| Crystal | Symmetry | Case | Method | E_vac − E_CBM [eV] |
|---|---|---|---|---|
| AuBaSbTe3 (0 1 0) surface | P2_1/m | slab thickness = 4.4 Å | HSE06 hybrid DFT | 3.53 |